DFT results

When TaCrN2 [P-6] is calculated with r²SCAN+rVV10, the net magnetic moment μ is 0.33 μB/atom.